DFT results

NbW [Cmmm], at 3 GPa by PBE → density of states within about 0.2 eV of the Fermi energy 0.655 states/eV per atom
trigonal RuCoPtSi6 [P3m1], applied [1-100]–[0001] shear of +1.5% by PBEsol → density of states within about 0.2 eV of the Fermi energy 0.379 states/eV per atom, strain energy per atom 2.162 meV atom⁻¹, shear stress 0.649 GPa
cubic HfCo2 [Fd-3m], constrained to the TiCo2 lattice by WC → density of states within about 0.2 eV of the Fermi energy 1.139 states/eV per atom, highest spin magnetic moment among all atomic sites 0.000 Bohr magnetons
orthorhombic TiPdSi2 [Pmn21], +3% [100] uniaxial strain, lateral dimensions fixed by PBEsol → density of states within about 0.2 eV of the Fermi energy 0.471 states/eV per atom
FeCoMnNi [Pmmm], +1% uniaxial strain along [100] by PBEsol → density of states within about 0.2 eV of the Fermi energy 1.405 states/eV per atom, mean Fermi velocity ⟨vF⟩ 2.517 10⁵ m/s, spin polarization around the Fermi energy 37.71 %, highest spin magnetic moment among all atomic sites 1.648 Bohr magnetons, strain energy per atom 0.688 meV atom⁻¹, tension-positive uniaxial stress 2.017 GPa
cubic LiTaRu2 [Fm-3m], constrained to the LiWRu2 lattice by PBE → density of states within about 0.2 eV of the Fermi energy 0.798 states/eV per atom, mean Fermi velocity ⟨vF⟩ 4.005 10⁵ m/s, Hill shear modulus 73.88 GPa, polycrystalline Young's modulus (Hill) 199.7 GPa, elastic stiffness c11 327.9 GPa, elastic stiffness c12 172.0 GPa
Zr6NiTe2 [P-62m], +3.6% biaxial strain in the (0001) plane, other dimensions held by RPBE → density of states within about 0.2 eV of the Fermi energy 0.739 states/eV per atom, strain energy per atom 41.31 meV atom⁻¹, average in-plane stress (tensile positive) 7.660 GPa
B2 MgAg [Pm-3m], at 2 GPa by r²SCAN+rVV10 → density of states within about 0.2 eV of the Fermi energy 0.258 states/eV per atom, mean Fermi velocity ⟨vF⟩ 13.87 10⁵ m/s
TiNb4C2N3 [R3m] by PBE → density of states within about 0.2 eV of the Fermi energy 0.423 states/eV per atom
trigonal NbMoS3Se [P3m1], uniaxial [1-100] strain of +0.5% by PBE+D3(BJ) → density of states within about 0.2 eV of the Fermi energy 0.454 states/eV per atom, strain energy per atom 0.194 meV atom⁻¹, tension-positive uniaxial stress 0.879 GPa
TaGeSi [P3212] by PBE → density of states within about 0.2 eV of the Fermi energy 0.354 states/eV per atom
monoclinic ordered Sn0.5Si1.5GeC [Pm], applied [001]–[010] shear of +4.5% by PBE → density of states within about 0.2 eV of the Fermi energy 0.258 states/eV per atom, strain energy per atom 3.961 meV atom⁻¹, shear stress 1.780 GPa